Task: estimate the DFT-PBEsol result for GaCoF6 in R-3 (+0.75% uniaxial strain along [0001]).
Answer: average volume per atom 11.8 Å³/atom

Q: What does hybrid DFT (HSE06) give for TiPdSi in Pnma, no. 62?
A: The average volume per atom is 14.6 Å³/atom.

Task: estimate the rev-vdW-DF2 result for ScInTe3 in Cmc2_1, no. 36 (-3% strain applied along the [100] axis).
Answer: average volume per atom 32.3 Å³/atom

Q: What does DFT (r2SCAN) give for MgNa2SnSe4 in I-4, no. 82?
A: The average volume per atom is 29.4 Å³/atom.